Computed values

When interstitial H in amorphous InGaZnO4 (cooled at 270 K/ps) (168-atom sample no. 6) is calculated with HSE06 (relaxed in HSE06) + transition-state theory with r²SCAN prefactors (remark: a learned potential made the glass; the activation energy is too high, to judge by measurements), the log10 of the defect's diffusivity in cm²/s (charge +1, at 100 °C) is -19.6, the log10 of the defect's diffusivity in cm²/s (charge +1, at 200 °C) is -15.8, the log10 of the defect's diffusivity in cm²/s (charge +1, at 300 °C) is -13.4 and the log10 of the defect's diffusivity in cm²/s (charge +1, at 400 °C) is -11.7.